SevenNet-0+D3(BJ) (machine-learned potential) run on phenacite-type Ge3N4 finished: volume = 12.5 Å³ per atom